DFT results

With r²SCAN, we obtain for CdZnGe2As4 in I-4 an enthalpy of formation of -0.18 eV/atom.
With r²SCAN+rVV10, we obtain for Zr3Pt in Pm-3n an enthalpy of formation of -0.59 eV/atom.
With LDA, we obtain for Pd2Te4Se3 in P31m an enthalpy of formation of -0.23 eV/atom.
When TlF (Pbcm) is measured, the formation enthalpy is -324.7 kJ/mol (298 K). Calculations on thallium monofluoride in F-43m with r²SCAN+rVV10 yield an enthalpy of formation of -1.72 eV/atom.
With r²SCAN+rVV10, we obtain for Hf2In2CCl2 in R-3m an enthalpy of formation of -1.16 eV/atom.
Calculations on boron thiophosphate in I222 with r²SCAN+rVV10 yield an enthalpy of formation of -0.35 eV/atom.
Calculations on AcPdBi in P63mc with GGA-PBEsol yield an enthalpy of formation of -0.91 eV/atom.
Calculations on Pb2NbW2O8 in Pmmm with r²SCAN yield an enthalpy of formation of -1.87 eV/atom.
Calculations on CaGaCH in P4/nmm with r²SCAN yield an enthalpy of formation of -0.03 eV/atom.
Calculations on CeB2C in R-3m with r²SCAN yield an enthalpy of formation of -0.60 eV/atom.
With r²SCAN, we obtain for MgRh2Al in P4/mmm an enthalpy of formation of -0.89 eV/atom.
Calculations on tetrachlorostannane in P-43m with rev-vdW-DF2 yield an enthalpy of formation of -1.05 eV/atom.
With r²SCAN+rVV10, we obtain for TlInAs2 in P-4m2 an enthalpy of formation of -0.13 eV/atom.
Calculations on Ca2MgNi3N3 in Amm2 with r²SCAN yield an enthalpy of formation of -0.61 eV/atom.
With r²SCAN, we obtain for BaRu2H7 in Cmmm an enthalpy of formation of -0.17 eV/atom.
With r²SCAN, we obtain for Mg5Pd4As3 in P-43m an enthalpy of formation of -0.52 eV/atom.
With r²SCAN, we obtain for K2Mg3AgSb3 in P-6 an enthalpy of formation of -0.55 eV/atom.
With r²SCAN, we obtain for HoBiTe3 in R3c an enthalpy of formation of -0.90 eV/atom.
Calculations on SrRhCuGe2 in I-4m2 with GGA-PBEsol yield an enthalpy of formation of -0.53 eV/atom.
With r²SCAN, we obtain for ordered Ba0.5Sr0.5Cd2 in Imm2 an enthalpy of formation of -0.37 eV/atom.
With r²SCAN, we obtain for LaRh3Al2 in P6/mmm an enthalpy of formation of -0.95 eV/atom.
With optB86b-vdW, we obtain for Tl2Pb2Te3 in R-3m an enthalpy of formation of -0.32 eV/atom.
With r²SCAN+rVV10, we obtain for LiSrN in P63/mmc an enthalpy of formation of -0.57 eV/atom.
Calculations on MnCu2P2 in P-4m2 with r²SCAN yield an enthalpy of formation of -0.16 eV/atom.
Calculations on LiNbS2 in R3m with r²SCAN yield an enthalpy of formation of -1.48 eV/atom.
Calculations on SrPdP in P-6m2 with r²SCAN yield an enthalpy of formation of -1.12 eV/atom.
Calculations on KCu2TaSe4 in Ama2 with r²SCAN+rVV10 yield an enthalpy of formation of -0.83 eV/atom.
With r²SCAN, we obtain for CrNiB3 in Cmcm an enthalpy of formation of -0.31 eV/atom.
With GGA-PBEsol, we obtain for WSi in P213 an enthalpy of formation of -0.27 eV/atom.
With r²SCAN, we obtain for CsBeNbO4 in F-43m an enthalpy of formation of -2.77 eV/atom.
Calculations on K4AgGaS4 in I222 with r²SCAN yield an enthalpy of formation of -1.15 eV/atom.
As measured, K2PdBr4 (P4/mmm) has a formation enthalpy of -938.1 kJ/mol, or -1.389 eV/atom (298 K). With r²SCAN+rVV10, we obtain for K2PdBr4 in P4/mmm an enthalpy of formation of -1.32 eV/atom.